When Al2TaC2 in Imm2 is calculated with DFT-r2SCAN, the density is 7.292 g/cm³ and the mean distance to the nearest neighbour is 2.096 Å. When orthorhombic Ba1 Cu1 Si2 in Cmcm, #63 is calculated with DFT-PBEsol, the density is 5.212 g/cm³, the mean distance to the nearest neighbour is 2.624 Å, the lattice constant a is 4.513 Å, the lattice constant b is 17.54 Å, the lattice constant c is 4.138 Å and the mean distance from the Si site to its first shell of neighbours is 2.479 Å.